Calculated properties

Q: What does DFT (PBE) give for a (100) slab of BaTeS2 in P-42_1m (3.6 Å thick film)?
A: The E_vac − E_VBM is 4.18 eV.

Q: What does DFT (PBEsol) give for Zr2VN3 in P-3m1 (remark: doubtful)?
A: The lattice constant a is 3.134 angstrom and the c-axis lattice parameter is 7.532 angstrom.

Task: estimate the PBE+D3(BJ) result for a 2D slab of VSn2S6 in C2/m (2 layers thick).
Answer: magnetic moment 0.11 μB/atom

Task: estimate the DFT (PBEsol) result for a (100) slab of tetragonal rutile VO2 (9.1 Å thick film).
Answer: electron work function 5.73 eV
Measurements on VO2 (P21/c) find a work function of 4.81 eV.

Task: estimate the DFT (PBEsol) result for GaAlNAs in P3m1.
Answer: electronic density of states near the Fermi level (within about 0.4 eV) 0.113 states/eV per atom

Task: estimate the DFT (PBEsol) result for CoNiGe2 in Pmn21.
Answer: lattice constant a 3.336 angstrom, unit-cell parameter b 5.274 angstrom, c-axis lattice parameter 5.861 angstrom, theoretical density 8.467 g/cm^3, average nearest-neighbour interatomic distance 2.312 angstrom and closest atom–atom distance 2.301 angstrom

Q: What does DFT (PBE) give for a (100) slab of PtPdSi2 in Pmn2_1 (5.4 Å thick film)?
A: The electronic density of states near the Fermi level (within about 0.2 eV) is 0.412 states/eV per atom.

Task: estimate the HSE06@PBE result for a (11-20) film of InGaSb2 (about 9 Å thick).
Answer: electron affinity χ 3.63 eV